First-principles data

orthorhombic MgZrZn<sub>3</sub> (Cmcm) by r2SCAN meta-GGA → interband part of Im ε(ω) at a photon energy of 0.5 eV 76, interband part of Im ε(ω) at a photon energy of 0.75 eV 50, interband part of Im ε(ω) at a photon energy of 1 eV 39, interband part of Im ε(ω) at a photon energy of 1.25 eV 35, interband part of Im ε(ω) at a photon energy of 1.5 eV 27, interband part of Im ε(ω) at a photon energy of 2 eV 22